At the LAK on r²SCAN geometries level, an O atom (bonded to 3 Ga; 3.15 Å from the defect) at an O vacancy (charge 0; the missing O was bonded to 3 Ga; nearest metals Ga at 1.6 Å, Ga at 1.6 Å, Ga at 3.0 Å, Ga at 3.1 Å and Ga at 3.8 Å) in non-crystalline Ga2O3 (remark: such values missed their lab check; a learned potential made the glass) shows an oxygen-17 quadrupolar coupling C_Q of 5.60 MHz. According to transition-state theory on r²SCAN+rVV10, the reaction SiH2(NEt2)2 → SiH(NEt2)2* + H* (SiH2(NEt2)2 = bis(diethylamino)silane) on Cu (111), bare (cell footprint 1.48 nm², gas pressure set to 10 Pa) (remark: this method missed its lab check on sticking probabilities) has an Arrhenius activation energy for reaction from the adsorbed state (250 °C) of 0.04 eV, a log10 of the first-order pre-exponential factor for reaction of the adsorbed species in s⁻¹ at 250 °C of 13.4, a base-10 logarithm of the unimolecular rate constant from the adsorbed state in s⁻¹ at 250 °C of 13.0, a decadic logarithm of the reverse reaction rate constant, k in s⁻¹, at 250 °C of 9.4 and a log10 of the reactive sticking probability at 250 °C of 0.0. According to ωB97M-V//ωB97X-D3(BJ), the gas-phase dissociation NHEt⁺ (rearranged) → C2H5⁺ + NH (parent molecule: ethylaminyl radical) (remark: not checked against measurements) has a dissociation energy D_0 of 6.07 eV. According to B2GP-PLYP-D3(BJ)//ωB97X-D3(BJ), the gas-phase dissociative electron attachment e⁻ + TiCp(OH)3 → TiCp(OH)2 + OH⁻ (remark: not checked against measurements) has a thermochemical reaction threshold ΔE(0 K) of 2.37 eV.